NiMnFeNbO6 [#146]
functional: r2SCAN+rVV10
bulk modulus B_0: 179 GPa

NaAgAl2(CO3)2(OH)4 [#12]
functional: r2SCAN meta-GGA
bulk modulus B_0: 64 GPa